Calculated properties

| compound | symmetry | theory | result |
|---|---|---|---|
| Fr2Te2Se3 | C2/m | r²SCAN+rVV10 | plasmonic quality −ε1/ε2 at 633 nm 0.24; sunlight absorbed by an opaque piece 56 %; daylight through a 10 nm film 50 %; width of hyperbolic range 0.93 eV; mean interband ε2 from 800 to 2500 nm 19 |
| BaMn2(PO4)2 | I4_1/acd | r²SCAN+U | electron effective mass 0.74 m_e |
| Rb2Mn(SO4)2·6H2O | P2_1/c | r²SCAN+U | Curie Weiss temperature 0.17 K |
| ScPt7Ge2 | I4/mmm | r2SCAN | elastic constant (C11) 289 GPa; elastic constant (C12) 179 GPa; elastic constant (C13) 163 GPa; elastic constant (C33) 273 GPa; elastic constant (C44) 64.2 GPa; elastic constant (C66) 112 GPa |